Computed values

With r2SCAN, we obtain for orthorhombic Zr2Ni3 [Cmcm, No. 63] an energy of formation of -0.35 eV per atom. With Boltzmann equation in r2SCAN+U, we obtain for Gd2MoO6 [C2/c] a mean width of the phonons, as a share of their frequency, in r2SCAN+U at 300 K of 2.4 %.